Computed values

LiSmW2O8 in I-4 / r²SCAN (remark: 4f moments left out) / net spin moment: 0.0 μB per atom
Sr2Mg16Ga in R3m / r²SCAN / net spin moment: 0.0 μB per atom